Relaxed structures from a DFT study of Al on La's site next to Y on La's site in La2O3 (P-3m1)

They can include metastable forms, forms that only their symmetry keeps from distorting, and reference structures, such as a clean host or a free molecule. Many lattices were held, and may come from another functional. Learned potentials proposed many of the starting structures, and made any amorphous part.

A supercell with the defect (1 Al, 46 La, 72 O and 1 Y atoms, charge +1, net moment 1 μB), relaxed in HSE06:
120
Lattice="0 13.6321 0 11.8057 -6.816 0 0 -6.816 -12.254" pbc="T T T"
O 3.938 -6.812 -12.222
O 0.022 0.013 -12.214
O 5.715 -3.633 -12.078
O 7.889 0.336 -12.125
O 9.747 -3.785 -11.957
La 9.867 -7.876 -10.788
La 5.922 -1.176 -10.784
La 9.76 -1.12 -10.759
La 1.951 5.66 -10.751
La 11.782 -11.344 -10.749
La 5.866 -7.899 -10.746
La 3.935 -4.555 -10.73
Y 7.749 -4.527 -10.699
La 1.984 -1.175 -10.75
La 0.106 2.254 -10.736
La 3.996 2.276 -10.745
La 7.873 2.293 -10.742
O 9.762 -5.534 -10.209
O 11.795 -9.074 -10.118
O 7.88 -8.97 -10.139
O 1.895 -5.721 -10.109
O 3.939 -2.258 -10.054
O 7.842 -2.342 -10.146
O 11.758 -2.265 -10.127
O 2.051 1.097 -10.111
O 5.893 1.121 -10.052
O 9.86 1.121 -10.054
O 3.928 4.542 -10.101
O 5.938 -5.685 -10.034
O 9.862 -7.869 -8.37
O 7.846 -4.524 -8.387
O 5.886 -7.956 -8.276
O 3.899 -4.555 -8.26
O 0.005 -4.525 -8.32
O 5.915 -1.154 -8.299
O 1.976 -1.141 -8.291
O 9.804 -1.15 -8.318
O 0.047 2.261 -8.328
O 3.938 2.275 -8.305
O 7.879 2.327 -8.256
O 1.936 5.66 -8.31
La 5.911 -5.655 -7.653
La 9.807 -5.6 -7.706
La 0.002 -2.264 -7.675
La 7.85 -2.293 -7.665
La 11.778 -2.273 -7.673
La 5.903 1.126 -7.667
La 9.854 1.133 -7.662
La 3.912 4.533 -7.654
La 7.893 4.614 -7.728
La 1.935 7.936 -7.657
La 3.945 -2.276 -7.647
La 2 1.122 -7.643
O 7.923 -6.736 -6.208
O 9.826 -3.488 -6.159
O 9.928 3.473 -6.153
O 11.793 -6.83 -6.098
O 5.942 -3.466 -6.125
O 1.908 -3.387 -6.063
O 3.948 0.018 -6.105
O 7.87 0.03 -6.111
O 11.759 0.021 -6.136
O 2.001 3.421 -6.084
O 5.847 3.415 -6.098
O 3.906 6.771 -6.083
La 9.891 -7.929 -4.754
La 7.854 2.284 -4.742
La 5.868 5.669 -4.725
La 3.94 -4.564 -4.577
La 7.872 -4.564 -4.616
La 11.795 -4.562 -4.577
La 1.985 -1.142 -4.603
La 5.924 -1.101 -4.573
La 9.831 -1.098 -4.588
La 3.948 2.283 -4.602
La 11.794 2.307 -4.597
La 1.978 5.665 -4.581
O 7.9 4.594 -4.173
O 7.884 -2.273 -3.959
O 9.772 1.176 -3.952
O 9.842 -5.767 -3.898
O 3.964 -2.28 -3.945
O 11.781 -2.271 -3.943
O 1.966 1.133 -3.944
O 5.974 1.179 -3.933
O 3.988 4.587 -3.899
O 11.776 4.607 -3.893
O 5.9 7.87 -3.938
O 1.941 7.958 -3.931
Al 7.882 4.545 -2.359
O 7.865 -4.543 -2.212
O 1.967 -1.151 -2.153
O 3.928 2.28 -2.189
O 7.882 2.756 -2.199
O 11.781 -4.562 -2.143
O 5.928 -1.098 -2.141
O 9.812 -1.086 -2.128
O 11.763 2.302 -2.135
O 6.327 5.421 -2.127
O 1.993 5.662 -2.144
O 3.961 9.057 -2.147
O 9.441 5.363 -2.011
La 9.77 -5.768 -1.489
La 3.977 -2.276 -1.517
La 7.864 -2.306 -1.532
La 11.8 -2.281 -1.516
La 1.977 1.153 -1.52
La 9.736 1.206 -1.525
La 5.965 1.27 -1.476
La 4.025 4.526 -1.501
La 1.954 7.949 -1.525
La 5.977 7.855 -1.508
La 0.003 11.4 -1.537
O 7.821 0.319 -0.061
O 4.106 6.706 -0.099
O 11.663 6.721 -0.116
O 9.817 -3.405 -0.009
O 1.983 3.404 0
O 1.917 10.22 -0.001
O 5.913 10.21 -0.01
